Cl diffusion along the coincidence interface of Rh(111) with Al-terminated α-Al2O3(0001), matched at 3:1 surface cells, rotated by 30°, Al2O3 strained by -2.2% and -2.2% | GGA-PBEsol (remark: the same calculation in r2SCAN missed its lab check; an idealized interface; the cell's two interfaces act on each other across the thin layer) | activation energy Q for diffusion parallel to [-101], incl. any defect formation: 2.13 eV | activation energy Q for diffusion parallel to [1-21], incl. any defect formation: 2.13 eV | activation energy difference relative to bulk diffusion, along the easiest direction: -1.05 eV | difference between grain-boundary and bulk activation energies plus segregation energy (lowest-barrier direction): -3.03 eV